DFT results

## Ba2Cd(HPO4)2(H2PO4)2 (P21/c), (100) surface, ending in HO (out of HO2) over H, half a plane of O, half a plane of O, P, O (out of HO2) and H
r²SCAN results
filled surface-state position with respect to the VB maximum: 0.87 eV
surface LUMO depth below the bulk conduction band minimum: 0.29 eV
tensile surface stress τ averaged over in-plane directions: 0.7 N/m

## BaSi2O4(OH)2·2H2O (P21/c), (001) surface, ending in H (out of O3H) over O (out of SiOH), H, SiH (out of SiOH), H, 3 O (out of O3H) and BaO
r²SCAN results
filled surface-state position with respect to the VB maximum: 0.51 eV
surface LUMO depth below the bulk conduction band minimum: 0.42 eV
tensile surface stress τ averaged over in-plane directions: -0.1 N/m

## RbVO(PO4) (P212121), (100) surface, ending in O over 2 O
r²SCAN+U results
filled surface-state position with respect to the VB maximum: 0.17 eV
surface LUMO depth below the bulk conduction band minimum: 0.26 eV
tensile surface stress τ averaged over in-plane directions: -0.1 N/m

## monoclinic RbLiF2 (C2/c, No. 15), (010) facet, outermost layer 2 Rb, subsurface F
r²SCAN results
filled surface-state position with respect to the VB maximum: 0.20 eV
tensile surface stress τ averaged over in-plane directions: 0.3 N/m

## SiO2 (P6222), (11-22) surface, ending in O over Si
r²SCAN results
filled surface-state position with respect to the VB maximum: 2.79 eV
surface LUMO depth below the bulk conduction band minimum: 1.79 eV
tensile surface stress τ averaged over in-plane directions: 1.4 N/m

## monoclinic Ni2V2O7 (P21/c, No. 14), (100) facet, outermost layer O, subsurface O
r²SCAN+U results
filled surface-state position with respect to the VB maximum: 0.43 eV
tensile surface stress τ averaged over in-plane directions: -0.2 N/m

## hexagonal RbNiBr3 (P63/mmc, No. 194), (21-30) facet, outermost layer a half-occupied layer of Ni, subsurface 2 Br
r²SCAN+U+rVV10 results
filled surface-state position with respect to the VB maximum: 0.52 eV
surface LUMO depth below the bulk conduction band minimum: 0.84 eV
tensile surface stress τ averaged over in-plane directions: 0.0 N/m

## monoclinic CsYMo2O8 (P2/c, No. 13), (10-1) facet, outermost layer a half-occupied layer of O, subsurface O
r²SCAN results
filled surface-state position with respect to the VB maximum: 0.18 eV
tensile surface stress τ averaged over in-plane directions: 0.3 N/m

## monoclinic SrZrSi2O7 (P21/c, No. 14), (30-2) facet, outermost layer SrZrSiO4, subsurface O
r²SCAN results
filled surface-state position with respect to the VB maximum: 0.78 eV
surface LUMO depth below the bulk conduction band minimum: 1.90 eV
tensile surface stress τ averaged over in-plane directions: -0.7 N/m

## orthorhombic Sr2CaMoO6 (Pmmn, No. 59), (100) facet, outermost layer 2 O, subsurface Sr2CaMoO2 and, on the other side, outermost layer O, subsurface O
r²SCAN results
filled surface-state position with respect to the VB maximum: 0.85 eV
mean direction-averaged surface stress (tensile positive): 3.1 N/m

## TaVO4 (P2/c), (001) surface, ending in 2 O over TaV
r²SCAN+U results
filled surface-state position with respect to the VB maximum: 0.20 eV
tensile surface stress τ averaged over in-plane directions: 0.7 N/m

## orthorhombic MnSiN2 (Pna21, No. 33), (010) facet, outermost layer N, subsurface MnSi
r²SCAN results
filled surface-state position with respect to the VB maximum: 0.19 eV
surface LUMO depth below the bulk conduction band minimum: 0.49 eV
tensile surface stress τ averaged over in-plane directions: -0.4 N/m

## monoclinic double perovskite Sr2CoWO6, (010) facet, outermost layer O, subsurface O
r²SCAN+U results
filled surface-state position with respect to the VB maximum: 0.21 eV
tensile surface stress τ averaged over in-plane directions: 0.2 N/m

## monoclinic NiCr2S4 (C2/m, No. 12), (20-1) facet, outermost layer S, subsurface Cr
r²SCAN results
filled surface-state position with respect to the VB maximum: 0.15 eV
tensile surface stress τ averaged over in-plane directions: 1.1 N/m

## KNaCuSi4O10 (P-1), (01-1) surface, ending in half a plane of O over Si, O, half a plane of O and O
r²SCAN results
filled surface-state position with respect to the VB maximum: 0.24 eV
surface LUMO depth below the bulk conduction band minimum: 0.74 eV
tensile surface stress τ averaged over in-plane directions: 0.6 N/m

## orthorhombic Sr2SnO4 (Cmce, No. 64), (010) facet, outermost layer O, subsurface Sr
r²SCAN results
filled surface-state position with respect to the VB maximum: 0.21 eV
surface LUMO depth below the bulk conduction band minimum: 0.17 eV
tensile surface stress τ averaged over in-plane directions: 1.7 N/m

## monoclinic BaV2O6 (C2/m, No. 12), (010) facet, outermost layer BaV2O6, subsurface BaV2O6
r²SCAN results
filled surface-state position with respect to the VB maximum: 0.34 eV
tensile surface stress τ averaged over in-plane directions: 0.6 N/m

## trigonal SrCa2O3 (P-3m1, No. 164), (10-11) facet, outermost layer a half-occupied layer of Sr, subsurface O
r²SCAN results
filled surface-state position with respect to the VB maximum: 0.12 eV
surface LUMO depth below the bulk conduction band minimum: 1.10 eV
tensile surface stress τ averaged over in-plane directions: 1.2 N/m

## CuB4O7 (Cmcm), (100) surface, ending in O over B
r²SCAN results
filled surface-state position with respect to the VB maximum: 0.63 eV
tensile surface stress τ averaged over in-plane directions: 2.0 N/m

## RbSbO2 (C2/c), (010) surface, ending in Rb over Sb
r²SCAN results
filled surface-state position with respect to the VB maximum: 0.12 eV
tensile surface stress τ averaged over in-plane directions: 0.6 N/m

## triclinic C12H10Eu2O16 (P-1, No. 2), (010) facet, outermost layer O, subsurface O and EuH
r²SCAN+rVV10 results
filled surface-state position with respect to the VB maximum: 0.22 eV
tensile surface stress τ averaged over in-plane directions: 0.4 N/m

## Bi3AsSe3 (P21/m), (001) surface, ending in Se over BiAs
r²SCAN+rVV10 results
filled surface-state position with respect to the VB maximum: 0.17 eV
tensile surface stress τ averaged over in-plane directions: -0.1 N/m

## SiSe2 (P21/c), (110) surface, ending in Se over Se and SiSe2
r²SCAN+rVV10 results
filled surface-state position with respect to the VB maximum: 0.11 eV
tensile surface stress τ averaged over in-plane directions: 0.0 N/m

## 24R-SiC, (11-20) facet, outermost layer SiC, subsurface SiC
r²SCAN results
filled surface-state position with respect to the VB maximum: 0.48 eV
surface LUMO depth below the bulk conduction band minimum: 0.69 eV
tensile surface stress τ averaged over in-plane directions: -1.1 N/m

## AgInP2O7 (P21/c), (001) surface, ending in half a plane of O over half a plane of O, P, P, O, O, half a plane of O, half a plane of O, O, Ag, 2 In, Ag, O, 2 O, 2 O, O, O, P, P, P, P, O, O, 2 O, 2 O and O
r²SCAN results
filled surface-state position with respect to the VB maximum: 1.11 eV
tensile surface stress τ averaged over in-plane directions: 0.1 N/m

## SrHf(BO3)2 (R-3), (0001) surface, ending in half a plane of Sr over BO3
r²SCAN results
filled surface-state position with respect to the VB maximum: 0.34 eV
tensile surface stress τ averaged over in-plane directions: -3.0 N/m

## orthorhombic Gd2CuO4 (Cmce, No. 64), (111) facet, outermost layer a half-occupied layer of O, subsurface 2 Gd
r²SCAN results
filled surface-state position with respect to the VB maximum: 0.41 eV
tensile surface stress τ averaged over in-plane directions: 0.8 N/m

## Zr2Ni2GaBi (I-42d), (101) surface, ending in half a plane of Ni over ZrBi, Ni and ZrGa
r²SCAN results
filled surface-state position with respect to the VB maximum: 0.30 eV
tensile surface stress τ averaged over in-plane directions: 1.8 N/m

## β-MgSO4, (110) facet, outermost layer O, subsurface O
r²SCAN results
filled surface-state position with respect to the VB maximum: 0.75 eV
surface LUMO depth below the bulk conduction band minimum: 0.37 eV
tensile surface stress τ averaged over in-plane directions: 0.6 N/m

## m-HfO2, (001) facet, outermost layer O, subsurface O and Hf
r²SCAN results
filled surface-state position with respect to the VB maximum: 0.32 eV
tensile surface stress τ averaged over in-plane directions: 3.2 N/m

## triclinic C10H18O4Sn2 (P-1, No. 2), (01-1) facet, outermost layer H, subsurface 2 H (out of 3 H), C, a half-occupied layer of H, Sn, HC, H (out of 3 H), C, H, 2 H and H
r²SCAN+rVV10 results
filled surface-state position with respect to the VB maximum: 0.40 eV
surface LUMO depth below the bulk conduction band minimum: 0.46 eV
tensile surface stress τ averaged over in-plane directions: 0.2 N/m

## CdSb2 (Pna21), (010) surface, ending in Sb over Cd
r²SCAN+rVV10 results
filled surface-state position with respect to the VB maximum: 0.17 eV
tensile surface stress τ averaged over in-plane directions: 0.5 N/m